Calculations on Si substituting for In (site 3 of 3) in In3GaSe4 (P-1) (1 in 12) with SCAN+rVV10 (remark: doubtful: it includes the strain energy of another functional's geometry) yield a substitutional energy of 1.73 eV.